As measured, BeO (bromellite (wurtzite type), P63mc) has a refractive index of 1.719 (at 589 nm). As measured, BeO (wurtzite, P63mc) has an exciton binding energy of 175 meV. When BeO (F-43m) is calculated with HSE06+BSE, the Eb (lowest direct exciton) is 0.630 eV, the energy of the first bright exciton is 8.788 eV and the RI at 589 nm (incl. excitons) is 1.824.
When rhombohedral LiBiS2 (R-3m) (+1.5% biaxial strain in the (0001) plane) is calculated with GW (G₀W₀@PBE), the calculated energy gap is 1.89 eV.
When monoclinic Ba2O5I (C2) is calculated with PBEsol (remark: without LO-TO splitting), the maximum zone-center phonon frequency (no LO-TO splitting) is 671 1/cm.
When Ag2GaInO4 (P-3m1) is calculated with PBEsol, the G_VRH is 35.96 GPa, the Young's modulus (Voigt–Reuss–Hill average) is 99.10 GPa, the C11 is 186.5 GPa, the C12 is 84.37 GPa and the C13 is 89.24 GPa.